Simulation summary

[RPBE+D4] diffusion of the Ti self-interstitial along the coincidence interface of C54 TiSi2(001) with two sheets of graphene, matched at 1:4 surface cells, rotated by 0.1°, graphene strained by -2.8% and -3.4%, with a the shortest axis and c the longest (remark: the same calculation in r2SCAN missed its lab check; an idealized interface; the defect's lowest form includes an antisite, and might come apart; its dispersion energy is unsure): energy change on moving the defect from bulk TiSi2 to the boundary (negative if energetically favourable) = -3.86 eV